Computed values

Crystal	System	Method	Remark	Equilibrium charge state for EF = E_VBM of a-Al2O3 [e]	Equilibrium charge state at EF = EC in a-Al2O3 [e]
silicon substituting for aluminum near the interface of amorphous Al2O3 on amorphous SiO2	0.1 Å into the amorphous Al2O3 from interface 2, at a site bonded to 4 O	r2SCAN	one site in one model; shallow levels aren't counted; includes a wider rearrangement of the stack	1	-1